Calculated properties

With GGA-PBEsol, we obtain for GaCe₂Sb₄As (I4mm) a cell volume per atom of 23.6 Å³ per atom.